Calculated properties

Task: estimate the LDA result for a bilayer of HfSSe (Se-Hf-S from the bottom) on ZrS2 sliding from AbC AcB to AbC BaC stacking (sites lettered from the bottom, anions in capitals, strained to a common lattice) (remark: not checked against measurements).
Answer: theoretical interlayer shear strength, sliding out of AbC AcB stacking 302 MPa

Q: What does LDA give for a bilayer of GaSe-type Ga2SSe (S-Ga-Ga-Se from the bottom) on HfS2 sliding from AbC AbbA to AbC BccB stacking (sites lettered from the bottom, anions in capitals, strained to a common lattice) (remark: not checked against measurements)?
A: The peak interlayer shear stress (out of AbC AbbA stacking) is 483 MPa.

Task: estimate the LDA result for a bilayer of GaSe-type GaInSe2 (Se-Ga-In-Se from the bottom) on SnSe2 sliding from AbC AbbA to AbC BccB stacking (sites lettered from the bottom, anions in capitals, strained to a common lattice) (remark: not checked against measurements).
Answer: peak interlayer shear stress (out of AbC AbbA stacking) 485 MPa

Q: What does r²SCAN+rVV10 give for a bilayer of H-MoSeTe (Se-Mo-Te from the bottom) on H-MoSeTe (Te-Mo-Se from the bottom) sliding from AbA BaB to AbA CbC stacking (sites lettered from the bottom, anions in capitals) (remark: not checked against measurements)?
A: The ideal interlayer shear strength for sliding from AbA BaB stacking is 453 MPa.

Task: estimate the rev-vdW-DF2 result for monolayer SnS2 sliding on monolayer ZrS2 from the antiparallel AbC AcB to the antiparallel AbC BaC configuration (sites lettered from the bottom, anions in capitals, strained to a common lattice) (remark: not checked against measurements).
Answer: theoretical interlayer shear strength, sliding out of AbC AcB stacking 397 MPa